[CCSD(T) with measured sublimation enthalpies] reaction Mo(N(CH3)2)4(g) + 2 SiH(CH3)3(g) → Mo(s) + 2 Si(CH3)3(N(CH3)2)(g) + 2 HN(CH3)2(g): ΔH_298K for the reaction = -3.08 eV
[ωB97M-V with measured sublimation enthalpies] reaction RhH(PF3)4(g) + 9/4 O2(g) → Rh(s) + 4 POF3(g) + 1/2 H2O(g) (remark: this method missed its lab check): ΔH_298K for the reaction = -11.30 eV
[CCSD(T) with measured sublimation enthalpies] reaction Ru(MeCp)2(g) + 31/2 O2(g) → Ru(s) + 12 CO2(g) + 7 H2O(g): ΔH_298K for the reaction = -68.51 eV
[CCSD(T) with measured sublimation enthalpies] reaction Ir(cod)Cp(g) + 26 HCOOH(g) → Ir(s) + 39 CO(g) + 43/2 H2(g) + 13 H2O(g), cod: 1,5-cyclooctadiene: ΔH_298K for the reaction = 21.48 eV